With MVS, we obtain for NbSiC2(100) (Pmn2_1) (9.5 Å film) a density of states within about 0.2 eV of the Fermi level of 0.260 states/eV per atom.

With hybrid DFT (HSE06), we obtain for intermetallic CaMgYZn(110) (P4mm) (12.6 Å film) a density of states within about 0.2 eV of the Fermi level of 0.726 states/eV per atom.